Computed values

[r2SCAN+rVV10 with HSE06 band edges + a polaron self-interaction correction] CdMg3Te4 [P-43m], interstitial P atom, atomically ordered alloy (remark: a lower state may be missing; spin-orbit coupling matters here, and is left out; a charge may not be stable; the host's gap may be too narrow): E(-/0) - E_VBM = 1.55 eV, E_CBM - E(-/0) = 1.20 eV
[optB88-vdW//rev-vdW-DF2] atomic I adsorbed on Rh(111) precovered with 2.5 Me-amd per nm², 1.57 nm² cell, Me-amd: N,N'-dimethylacetamidinate (remark: the same calculation in rev-vdW-DF2 missed its lab check on clean surfaces): energy of adsorption (negative = exothermic) = -3.39 eV
[PBEsol ΔSCF on r2SCAN+rVV10 geometries] Si(100)-(2×1) with two F atoms per dimer, one at each end, surface Si atom (bonded to F, and to 2 F and N of the adsorbate; 0.4 Å below the adsorbate-free surface's top heavy atom) beside reacted NF3 (split into N (on Si) and 3 × F (on Si)), areal coverage of 0.85 per square nanometer (remark: other products may be lower): Si 2p3/2 core ionization energy (relative to the vacuum level of the surface with no adsorbate, calibrated using one experimental peak) = 109.42 eV, binding energy offset of the silicon 2p3/2 photoemission peak from the substrate's own peak = 3.78 eV
[r2SCAN ΔSCF on HSE06+D3(BJ) geometries] monolayer WS2 capped with amorphous HfO2, W atom (bonded to 5 S at 2.37 to 2.42 Å; 2.4 Å from the defect's centre; 3.0 Å into the monolayer WS2 from the other interface) at an S vacancy (charge -1; spin moment 1 μB; 1.5 Å into the monolayer WS2 from the interface) in a stack (remark: atoms' shifts narrowly missed their lab check; one small model of the interface; the mean of any spin-split line): W 4f binding-energy shift relative to the defect-free monolayer WS2 mean line = -0.85 eV